Simulation summary

Calculations on intralayer Se interstitial in free-standing monolayer 2H-WSe2 with HSE (remark: the same atoms are lower as another defect; not checked against measurements) yield a binding energy of the free neutral atom to the sheet (positive if bound) of -4.01 eV.
Calculations on substrate-free 1L 1T-ZrSe2 containing an intralayer Zr interstitial with r2SCAN+rVV10 (remark: depends on the cell's size; the same atoms are lower as another defect; not checked against measurements) yield a binding energy of the free neutral atom to the sheet (positive if bound) of 5.02 eV.
Calculations on an adatom of H on free-standing monolayer WS2 (2H) under 4% biaxial tension with r2SCAN+rVV10 (remark: depends on the cell's size; the same atoms are lower as another defect; not checked against measurements) yield a binding energy of the free neutral atom to the sheet (positive if bound) of 0.76 eV.
With r2SCAN+rVV10, we obtain for a single copper atom adsorbed on a suspended InSe monolayer (remark: the same atoms are lower as another defect; not checked against measurements) a binding energy of the free neutral atom to the sheet (positive if bound) of 1.85 eV.
With r2SCAN+rVV10, we obtain for substrate-free 1L 1T-SnS2 containing an intralayer Co interstitial (remark: the same atoms are lower as another defect; not checked against measurements) a binding energy of the free neutral atom to the sheet (positive if bound) of 3.28 eV.
Calculations on the adsorbed Ni atom on suspended single-layer penta-PdSe2 with r2SCAN+rVV10 (remark: depends on the cell's size; not checked against measurements) yield a binding energy of the free neutral atom to the sheet (positive if bound) of 3.67 eV.
Calculations on one Au adatom on the Se-terminated face of free-standing Janus MoSSe monolayer (2H phase) with r2SCAN+rVV10 (remark: not checked against measurements) yield a binding energy of the free neutral atom to the sheet (positive if bound) of 1.00 eV.
Calculations on an adatom of O on free-standing monolayer GaTe with r2SCAN+rVV10 (remark: the same atoms are lower as another defect; not checked against measurements) yield a binding energy of the free neutral atom to the sheet (positive if bound) of 3.55 eV.
Calculations on Fe_ad on free-standing ML 2H-MoS2 with rev-vdW-DF2 (remark: not checked against measurements) yield a binding energy of the free neutral atom to the sheet (positive if bound) of 2.29 eV.
Calculations on an adatom of B on free-standing monolayer h-BN with HSE (remark: not checked against measurements) yield a binding energy of the free neutral atom to the sheet (positive if bound) of 0.47 eV.
With rev-vdW-DF2, we obtain for substrate-free 1L 1T-PtSe2 containing an intralayer H interstitial (remark: not checked against measurements) a binding energy of the free neutral atom to the sheet (positive if bound) of 1.50 eV.
With HSE, we obtain for a single selenium atom adsorbed on a suspended GaSe monolayer (remark: the same atoms are lower as another defect; not checked against measurements) a binding energy of the free neutral atom to the sheet (positive if bound) of 0.85 eV.